SiMe3(OH) adsorbed on Ru(0001), with a quarter layer of O in hcp hollows (2×2), coverage 0.99 per nm², intact
functional: r2SCAN+rVV10
shortest O_ads–Ru_surf bond distance: 2.22 angstrom
shortest H···O hydrogen-bond distance in O-H···O, adsorbate as donor: 2.04 angstrom
maximum adsorption-induced Si–O bond length change: 0.048 angstrom
maximum adsorption-induced Si–C bond length change: -0.017 angstrom
maximum adsorption-induced O–H bond length change: 0.015 angstrom